Calculated properties

Al2As3Ga (P3m1, trigonal), -1.6% [1-100] uniaxial strain / PET-OMAD-S+D3(BJ) (machine-learned potential) / volume: 22 Å³/atom